{"compound": "polar o-Hf₀.₅Zr₀.₅O₂ with 6.25% of the cations replaced by Ti", "system": "(001) film, +1% biaxial strain, one Hf₁₅Zr₁₅Ti₂O₆₄ SQS, lowest-barrier unconstrained switching path found, 32 f.u.", "method": "r2SCAN+rVV10", "remark": "not checked against measurements; the path passes a structure below both polar states", "polarisation switching barrier [meV per formula unit]": 28.7}
{"compound": "Si at a Ni site of the [1-10] Σ9 (221) symmetric tilt grain boundary in NiAl with the CsCl structure", "system": "substitutional at a Ni site 2.7 Å from the GB plane, one solute per 0.74 nm²", "method": "r²SCAN", "remark": "not checked against measurements", "impurity segregation energy with respect to a substitutional lattice site in bulk NiAl (negative if bound) [eV]": -0.94}
{"compound": "Ga-doped 4H-SiC (P6₃mc, 1.3×10²¹ cm⁻³, 2.78% of C sites substituted)", "system": "neutral dopant in a periodic supercell, hexagonal site with 4 Si neighbors, undoped r2SCAN lattice parameters, 3m site symmetry, without SOC", "method": "LAK on r2SCAN geometries", "remark": "not checked against measurements; another form is close in energy, and other methods may prefer it; the valence band edge is ill-defined", "calculated mean energy of the lowest majority-spin impurity band in the gap (above the valence band edge) [eV]": 0.43, "calculated bottom of the lowest majority-spin impurity band in the gap (above the valence band edge) [eV]": 0.13, "calculated top of the lowest majority-spin impurity band in the gap (above the valence band edge) [eV]": 0.61, "occupation of the lowest in-gap majority-spin impurity band [%]": 100, "share on Ga of the lowest majority-spin impurity band in the gap [%]": 32, "share on Ga's neighbors of the lowest majority-spin impurity band in the gap [%]": 27}
{"compound": "clean GaAs(110) surface", "system": "reaction Al (adatom) + Ga (top layer) → Al (top layer) + Ga (adatom) (an adatom's exchange into the top layer), 1.35 nm² supercell", "method": "r2SCAN+rVV10", "remark": "not checked against measurements", "E_act [eV]": 0.89, "E_b,rev from an intermediate state [eV]": 1.48}
{"compound": "clean alpha-Al₂O₃ (0001)", "system": "ordered monolayer of the sulfonic acid C10H5F17O3S (R-SO3H → RSO3* + H*, R = 1H,1H,2H,2H-perfluorodecyl, H* on a surface anion), packing density 2.04 molecules/nm², 2 per supercell", "method": "rev-vdW-DF2", "remark": "this kind of calculation missed its lab check; such changes were mostly too negative; a surface atom has sunk, which raises the work function, and another form may be as low", "work function shift relative to the uncoated surface, from the vacuum potential step in the absence of band bending [eV]": 0.74}
{"compound": "dissociative electron ionisation of an isolated GaH₃(PH₃) molecule giving neutral GaH₂(PH₃), H⁺ and 2 outgoing electrons", "method": "CCSD(T)//ωB97X-D3(BJ)", "remark": "not checked against measurements", "0 K thermochemical limit for the reaction [eV]": 17.05}
{"compound": "In-Ga-Zn oxide (amorphous, 1:3:6 metal atomic ratio)", "system": "O atom (bonded to 2 Ga and 2 Zn; to 2 Ga and 1 Zn without the defect; 3.43 Å from the defect) at an O vacancy (charge +2; the missing O was bonded to 1 Ga and 3 Zn; nearest metals Zn at 2.0 Å, Zn at 2.5 Å, Zn at 2.7 Å, Ga at 2.8 Å and Ga at 3.1 Å)", "method": "r²SCAN", "remark": "not checked against measurements; a learned potential made the glass; includes a lasting rearrangement of the glass; without the cell's charged background, about 0.2 eV higher per unit of positive charge; with the core hole its sign may differ", "initial-state ΔBE(O 1s) vs. the O mean in the defect-free film [eV]": 0.41, "initial-state contribution to the O 1s binding energy shift, referenced to the same atom with no defect present [eV]": 0.04}
{"compound": "Br/Al(111) with 3.6 Br atoms nm⁻² adsorbed on the originally clean surface", "system": "reaction HBr(g) → Br(surface) + 1/2 H2(g), 0.83 nm² supercell", "method": "r2SCAN+rVV10", "remark": "this method missed its lab check", "average ΔE of reaction over the coverage range from zero to the present coverage [eV]": -1.33}
{"compound": "amorphous HfO₂ film surface with an areal OH density of 6.7/nm²", "system": "reaction [C6H6N]* + HfI4 → I* + [C6H6N]HfI3 at a full inhibitor layer of aniline (bound by aniline + OH* → C6H6N* + H2O; 4.2 per nm²), less one molecule per cell,, in-plane cell area 1.19 nm², pressure of the gas 10 Pa", "method": "transition-state theory on optB88-vdW//r2SCAN+rVV10", "remark": "not checked against measurements; from a constrained structure, not a true saddle; in the adsorbed product the ligand only bridges to the surface; one patch of a glass that a learned potential made; the constraint may raise the top; with estimated vibrations", "log10 of the site-normalised net rate (s⁻¹) at 150 °C, parallel reactions not considered": -2.5, "log10 of the site-normalised net rate (s⁻¹) at 250 °C, parallel reactions not considered": -2.4, "log10 of the site-normalised net rate (s⁻¹) at 350 °C, parallel reactions not considered": -2.3}
{"compound": "amorphous InGaZnO4 (cooled at 270 K/ps)", "system": "Zn atom (bonded to 4 O at 1.90 to 2.05 Å), defect-free, quenched sample 2", "method": "r2SCAN with semicore states", "remark": "such values missed their lab check; a learned potential made the glass", "C_Q (e²qQ/h) of ⁶⁷Zn [MHz]": -20.0}
{"compound": "missing oxygen atom in amorphous In-Ga oxide with an In-to-Ga atomic ratio of 1:5", "system": "180-atom supercell, sample 4, E_F at the CBM, referenced to ½O₂", "method": "HSE06 (relaxed in HSE06)", "remark": "a learned potential made the glass; not checked against measurements", "ΔE_f of the most stable configuration among the sites, q = 0 [eV]": 2.63}
{"compound": "one extra K atom in carbon-doped silicon oxide (SiCOH) with a 1:3 methyl-to-Si ratio", "system": "charge q = +1, E_F − E_VBM = E_g/2, mean of the per-cell minimum-energy sites", "method": "PBEsol on r2SCAN geometries", "remark": "not checked against measurements; the glass is a bond-switching model", "solution energy relative to bulk K [eV]": -1.74, "solution energy with a gas-phase K atom as reference [eV]": -2.67}
{"compound": "anatase (titania)", "system": "point defect Coᵢ, in the lowest-lying minimum on its diffusion path", "method": "r²SCAN", "remark": "a rival form or path lies close; the supercell may bias an open shell's anisotropy; not checked against measurements", "minimum eigenvalue of the elastic dipole tensor P(q = +3), electron chemical potential at the VBM (positive for a defect that expands the host) [eV]": 10.6, "intermediate principal value of the elastic dipole tensor (positive = expansive) for charge state +3, Fermi level at the VBM [eV]": 14.9, "P_1 in the +3 charge state for E_F = E_v (elastic dipole principal values ordered P_1 ≥ P_2 ≥ P_3, positive for dilatation of the crystal) [eV]": 15.3}
{"compound": "W (wolfram)", "space_group": "Im-3m, no. 229", "system": "Ru substituting for W at the unstable stacking fault for 1/2[1-11] slip on (110)", "method": "r²SCAN", "remark": "not checked against measurements", "E_seg at the site nearest the fault plane, negative for binding [eV]": -0.764, "change in fault energy per 1% of sites, estimated for a dilute random solid solution [mJ/m²]": -50.5}
{"compound": "AlSb (aluminium antimonide)", "system": "point defect Sn_{Al}, charge +1, defect conc. 1E20 cm-3, w/o free-carrier scattering", "method": "HSE06 (partly with r2SCAN force constants) + T-matrix and Boltzmann transport", "remark": "the same calculation in r2SCAN missed its lab check on dopants that give free carriers; the defect's scattering is probably a little low", "lattice thermal conductivity at room temperature with a boundary scattering length of 20 nm [W/(m K)]": 5.23, "lattice thermal conductivity at room temperature with a boundary scattering length of 100 nm [W/(m K)]": 11.9, "lattice thermal conductivity at room temperature with a boundary scattering length of 1000 nm [W/(m K)]": 22.4}
{"compound": "Hf(NH₂)Cl₃* + H* -> Hf(NH₂)Cl₂* + HCl* on Hf/N-terminated HfN (100)", "method": "harmonic transition-state theory on rev-vdW-DF2", "remark": "this method missed its lab check on barriers; the program warned about an electronic state; freeing the products takes more than this barrier; a much lower path may exist; probably too high; only an estimate, as no saddle converged; a reactant or product has no intact minimum", "common logarithm of the rate constant of the forward reaction in s⁻¹ per site, at 200 °C and unit coverages": -17.7, "common logarithm of the rate constant of the forward reaction in s⁻¹ per site, at 300 °C and unit coverages": -12.0, "common logarithm of the rate constant of the forward reaction in s⁻¹ per site, at 400 °C and unit coverages": -8.0}
{"compound": "β-trisilicon tetranitride", "space_group": "P6₃/m, no. 176", "system": "Hᵢ-P_{Si}, charge -2, C1 symmetry, atom: the defect's H, with 1 N as neighbours", "method": "r²SCAN", "H···A distance (A = nearest acceptor faced by N–H, here N) [Å]": 2.05, "donor–acceptor distance d(N···N) for the closest acceptor faced by N–H [Å]": 2.96, "∠N–H···N (nearest acceptor faced by N–H) [degrees]": 147}
{"compound": "Zr₂Be₁₇", "space_group": "R-3m, no. 166", "system": "at the r2SCAN equilibrium geometry", "method": "GGA-PBEsol", "mean Fermi velocity v_F [×10⁵ m/s]": 6.13}
{"compound": "MnCl₂(10-14) surface", "system": "reaction Mn(py)2* + 2 Cl* → Mn vacancy + MnCl2(py)2(g) (py = pyridine) at a top Mn atom (originally bonded to 5 Cl), 1.58 nm² supercell", "method": "HSE06-D3(BJ)//r2SCAN+rVV10", "remark": "not checked against measurements; a state may be metastable", "etch product desorption energy [eV]": 2.40}
{"compound": "clean RuAl(110)", "system": "surface Ru atom (bonded to 6 Al and 4 Ru, and to C of the adsorbate; 0.1 Å above the adsorbate-free surface's top heavy atom; one of 2 alike) beside reacted ZnMe2 (split into CH3Zn (on Ru) and CH3 (on Al and Ru)), surface concentration Γ = 1.00 nm⁻²", "method": "r2SCAN ΔSCF on r2SCAN+rVV10 geometries", "remark": "its lab check passed, but had no case like this; other products may be lower", "Ru 3d5/2 relative binding energy (substrate line set to zero) [eV]": 0.10, "initial-state contribution to the Ru 3d5/2 core-level shift relative to the substrate peak [eV]": 0.22, "final-state contribution to the Ru 3d5/2 core-level shift relative to the substrate peak [eV]": -0.12}
{"compound": "gaseous Ir(PF3)3", "system": "name: tris(trifluorophosphine)iridium", "method": "binary-encounter-Bethe (BEB) theory on Hartree-Fock orbitals with an ωB97M-V threshold", "remark": "not checked against measurements; Hartree-Fock's electronic state may differ from DFT's", "ionization rate constant K_iz for Maxwellian electrons at T_e = 2 eV [m³/s]": 3.6e-16, "ionization rate constant K_iz for Maxwellian electrons at T_e = 3 eV [m³/s]": 2.6e-15, "ionization rate constant K_iz for Maxwellian electrons at T_e = 5 eV [m³/s]": 1.7e-14, "ionization rate constant K_iz for Maxwellian electrons at T_e = 10 eV [m³/s]": 9.8e-14}
{"compound": "pristine Ru(0001)", "system": "reaction HfCp(NMe2)3 → C11H22HfN3* + H* (by C-H scission; HfCp(NMe2)3 = (cyclopentadienyl)tris(dimethylamido)hafnium) at a full inhibitor layer of N,N-dimethylaniline (bound by PhNMe2 → C8H10N* + ½ H2; 1.9 per nm²), less one molecule per cell,, surface cell area 1.57 nm²", "method": "r2SCAN+rVV10", "remark": "not checked against measurements", "TS energy relative to separated reactants [eV]": -1.40, "activation barrier from the adsorbed state [eV]": 0.01, "ΔE_TS, inhibited minus uninhibited surface, each at its best site [eV]": 1.65, "adsorbed-product state energy with respect to the isolated reactants [eV]": -2.24}
{"compound": "gas-phase electron–SiH₂FCl collision process yielding the SiH₂Cl⁺ fragment ion, a neutral F atom and 2 free electrons", "method": "B2GP-PLYP-D3(BJ)//ωB97X-D3(BJ)", "remark": "not checked against measurements", "0 K thermochemical limit for the reaction [eV]": 14.36}
{"compound": "Ta₃Br₇", "space_group": "Cmce, no. 64", "method": "rev-vdW-DF2", "maximum phonon frequency without LO-TO splitting [cm⁻¹]": 247, "zero-point vibrational energy [eV per atom]": 0.025, "lattice vibrational entropy at T = 298 K per mol of formula units [J/(mol K)]": 392.0}
{"compound": "InH₂(PH₃) + H channel of gas-phase InH₃(PH₃) dissociation", "method": "ωB97M-V//ωB97X-D3(BJ)", "remark": "not checked against measurements", "D_0 [eV]": 3.13}
{"compound": "charge-compensated La-doped tetragonal ZrO₂ (P42/nmc) with La on 6.25% of cation sites and vacancies on 1.56% of O sites", "system": "epitaxial constraint: polar phase (111), biaxial strain -1%, orientation of lowest energy for this phase, 1 SQS, Zr₃₀La₂O₆₃", "method": "GGA-PBEsol", "remark": "the same calculation in r2SCAN+rVV10 missed its lab check; functionals disagree widely", "average low-frequency dielectric constant at constant strain": 93.8, "static ε_zz at fixed strain, z along the film normal and the fourfold axis at about 55° to z": 136.2, "minimum principal value of the static relative permittivity tensor at fixed strain": 22.8, "intermediate principal static κ at fixed strain": 54.0, "maximum principal value of the clamped static dielectric tensor (constant strain)": 204.6}
{"compound": "anatase-phase TiO₂ in which 1 Sc and 1 Sb replace Ti atoms in a cell of 8 formula units", "system": "most stable configuration found, fully relaxed cell, Cm symmetry, parent anatase axes a ≤ b", "method": "r2SCAN+rVV10", "remark": "not checked against measurements; the cell is polar, so this may be a frozen ferroelectric's response; includes local shifts around the defects", "point-charge polarization with formal ionic charges [μC/cm2]": 1.7}
{"compound": "gaseous TaOF", "system": "name: fluorooxotantalum", "method": "ωB97M-V//ωB97X-D3(BJ)", "remark": "spin-contaminated", "Ta 6s character of the vertically ionized orbital [%]": 56, "Ta 5d character of the vertically ionized orbital [%]": 34, "portion of the vertically ionised orbital falling outside the shells occupied in the free atoms [%]": 7, "rms radius of the hole orbital for vertical ionization [Å]": 1.6}
{"compound": "elementary step Ti(NH₃)Br₃* → TiBr₃* + NH₃* on TiN(100) with mixed N/Ti termination", "method": "harmonic transition-state theory on RPBE//rev-vdW-DF2", "log10 k_fwd (s⁻¹) at 200 °C": 6.3, "log10 k_fwd (s⁻¹) at 300 °C": 7.5, "log10 k_fwd (s⁻¹) at 400 °C": 8.3}
{"compound": "gaseous SiCl(AsH3)", "system": "name: (arsine)chlorosilicon", "method": "ωB97M-V//ωB97X-D3(BJ)", "remark": "not checked against measurements", "adiabatic electron affinity including structural rearrangement of the anion [eV]": 3.24}
{"compound": "Si(100)-(2×1), with one H on each dimer atom", "system": "band of the scissor of CH2 bonded to C and Si (one mode per cell) at the reacting site after the step Si-H* + Si(nPr)Cl3 → Si-Si(nPr)Cl2* + HCl, 1.2 nm² cell", "method": "GGA-PBEsol", "remark": "not checked against measurements; the product may have lower forms; rough, from few k-points", "in-plane IR intensity per cell (x + y) [km/mol]": 3.0}
{"compound": "polar o-HfO₂ with 6.25% of the cations replaced by Ce", "system": "epitaxial constraint: polar phase (111), biaxial strain +1%, orientation of lowest energy for this phase, 1 SQS, Hf₃₀Ce₂O₆₄", "method": "GGA-PBEsol", "remark": "not checked against measurements", "shortest pseudocubic lattice parameter [Å]": 5.070, "intermediate-length cell edge in the pseudocubic setting [Å]": 5.089, "longest pseudocubic lattice parameter [Å]": 5.268}